- RP Sr4Hf3O10, coherent (001) film at 0% biaxial strain, one P21/c domain, ideal R-P cell axes chosen so that a ≤ b, 0 K, strain held constant: PBEsol (remark: not checked against measurements; the Ruddlesden-Popper cell can't hold tilts that may lower it) effective out-of-plane k value over ±1 MV/cm 20.2, induced OOP polarization at a bias field of 1 MV/cm 1.70 μC/cm², stored energy density at an out-of-plane field of 1 MV/cm 0.85 J/cm³
- perovskite BaZrO3 with 2 Bi substituting for Ba and 1 Ba vacancy per 8 formula units, lowest-energy arrangement found, stress-free, space group P4mm, pseudocubic axes with a ≤ b ≤ c, single domain at 0 K, clamped strain: r²SCAN+rVV10 with PBEsol's Born charges and ε∞ (remark: not checked against measurements) dielectric constant along b between fields of ±1 MV/cm 28.3, field-induced polarization along b at 1 MV/cm 2.42 μC/cm², stored energy density at 1 MV/cm along the b axis 1.21 J/cm³
- SrZrO3 perovskite (2 Ga_Zr + 1 O vacancy per 8 f.u.), energetically lowest arrangement found, zero-stress geometry, Amm2, pseudocubic a ≤ b ≤ c, monodomain at 0 K, strain-clamped: PBEsol (remark: not checked against measurements; the cell is polar, so this may be a frozen ferroelectric's response; its symmetry isn't settled) large-signal permittivity along c over ±1 MV/cm 37.2, ΔPc at 1 MV/cm 3.21 μC/cm², c-axis energy storage density (ESD) at 1 MV/cm 1.61 J/cm³
- rutile TiO2 with 3 Ti replaced by Sb and 1 by Li in a supercell of 16 formula units, most stable configuration found, fully relaxed cell, C2 symmetry, parent rutile axes a ≤ b, monodomain response at 0 K and fixed strain: LDA (remark: the same calculation in r2SCAN+rVV10 missed its lab check; the rutile cell can't hold a distortion that may lower it; undoped rutile TiO2 comes out much too soft) dielectric constant along b between fields of ±1 MV/cm 82.6, field-induced polarization along b at 1 MV/cm 7.23 μC/cm², stored energy density at 1 MV/cm along the b axis 3.32 J/cm³
- perovskite SrTiO3 with 4 Ca for Sr and 4 Hf for Ti in 8 formula units, one quasi-random cell, stress-free, space group P1, pseudocubic axes a ≤ b ≤ c, single domain at 0 K and fixed strain: r²SCAN+rVV10 with PBEsol's Born charges and ε∞ (remark: this method missed its lab check; the perovskite cell's tilts and polarity may come from its cation order; seems to include a switch that may be irreversible; the cell is polar, so this may be a frozen ferroelectric's response; omits the quantum motion that keeps real SrTiO3 non-polar) ΔD/(ε0 ΔE) along a between E = ±1 MV/cm 87.0, induced dipole moment per unit volume along a at 1 MV/cm (stiffer bias polarity) 5.46 μC/cm², a-axis stored energy density U at 1 MV/cm for the stiffer polarity 2.47 J/cm³, change in a-axis polarization from 0 to 1 MV/cm for the field polarity with the larger response 9.76 μC/cm², energy stored per unit volume at 1 MV/cm along a, in the more easily polarised sense 3.84 J/cm³
- cell of 16 MgO formula units in the NaCl structure with 6 Be substituting for Mg, 0 K clamped monodomain response, lowest-energy atomic arrangement found, zero-stress geometry in P1, axes apc ≤ bpc ≤ cpc: r²SCAN+rVV10 with PBEsol's Born charges and ε∞ (remark: not checked against measurements; the rock-salt cell is probably only metastable; the rock-salt cell is far from its ideal form; r2SCAN+rVV10 misses the rise in permittivity seen in real (Be,Mg)O films) large-signal permittivity along c over ±1 MV/cm 22.2, electric polarisation induced by a 1 MV/cm field in the less polarisable sense of the c axis 1.76 μC/cm², Wst at 1 MV/cm (along c, stiffer sense) 0.85 J/cm³, field-induced polarization at 1 MV/cm along c (softer field polarity) 1.99 μC/cm², energy storage density at 1 MV/cm in the softer direction along the c axis 1.04 J/cm³
- perovskite SrTiO3 with 2 Ba for Sr and 2 Zr for Ti in 8 formula units, one quasi-random cell, stress-free, space group Cc, pseudocubic axes a ≤ b ≤ c, single domain at 0 K and fixed strain: PBEsol (remark: the same calculation in r2SCAN+rVV10 missed its lab check; seems to include a switch that may be irreversible; the cell is polar, so this may be a frozen ferroelectric's response; omits the quantum motion that keeps real SrTiO3 non-polar) dielectric constant along b between fields of ±1 MV/cm 171, induced polarization along b at 1 MV/cm (stiffer sense) 5.63 μC/cm², charged energy density for a b-axis field of 1 MV/cm with the dielectrically stiffer polarity 2.65 J/cm³, induced dipole moment per unit volume at 1 MV/cm along the dielectrically softer sense of b 24.52 μC/cm², stored energy density U under an electric field of 1 MV/cm in the more polarizable sense along b 8.44 J/cm³
- rutile TiO2 with 1 Ga for Ti and 1 Sb for Ti in 16 formula units, lowest arrangement found, stress-free, space group Fmm2, the ideal rutile cell's axes a ≤ b, single domain at 0 K and fixed strain: LDA (remark: the same calculation in r2SCAN+rVV10 missed its lab check; the cell is polar, so this may be a frozen ferroelectric's response; undoped rutile TiO2 comes out much too soft) dielectric constant along b between fields of ±1 MV/cm 143, field-induced polarization along b at 1 MV/cm 12.56 μC/cm², stored energy density at 1 MV/cm along the b axis 5.70 J/cm³
- perovskite NaTaO3, (111) film at 0% biaxial strain, space group Pnma, pseudocubic axes a ≤ b ≤ c, single domain at 0 K and fixed strain: PBEsol (remark: the same calculation in r2SCAN+rVV10 missed its lab check; functionals give different space groups; the soft mode is very sensitive to the pseudopotentials) effective out-of-plane k value over ±1 MV/cm 133, induced OOP polarization at a bias field of 1 MV/cm 11.71 μC/cm², stored energy density at an out-of-plane field of 1 MV/cm 5.53 J/cm³
- perovskite BaTiO3 with 6 La for Ba and 6 Al for Ti in 8 formula units, one quasi-random cell, stress-free, space group Ama2, pseudocubic axes a ≤ b ≤ c, single domain at 0 K and fixed strain: PBEsol (remark: not checked against measurements) ΔD/(ε0 ΔE) along a between E = ±1 MV/cm 42.7, polarization change ΔP along a under an applied field of 1 MV/cm 3.69 μC/cm², energy storage density at 1 MV/cm along the a axis 1.84 J/cm³
- rutile TiO2 supercell (16 formula units) containing 1 interstitial Li plus 1 Ga substituting for Ti, most stable arrangement identified, unstressed, Cm (No. 8), ideal rutile frame with a ≤ b, mechanically clamped monodomain at 0 K: PBEsol (remark: the same calculation in r2SCAN+rVV10 missed its lab check; the rutile cell can't hold a distortion that may lower it; undoped rutile TiO2 comes out much too soft) large-signal permittivity along c over ±1 MV/cm 165, ΔPc at 1 MV/cm 14.55 μC/cm², c-axis energy storage density (ESD) at 1 MV/cm 7.18 J/cm³
- Hf-doped BaZrO3 perovskite (6 Hf replacing Zr per 8 f.u.), one quasi-random cell, stress-free, space group Pmma, pseudocubic axes a ≤ b ≤ c, single domain at 0 K and fixed strain: LDA (remark: not checked against measurements; its symmetry isn't settled) ΔD/(ε0 ΔE) along a between E = ±1 MV/cm 42.3, polarization change ΔP along a under an applied field of 1 MV/cm 3.66 μC/cm², energy storage density at 1 MV/cm along the a axis 1.81 J/cm³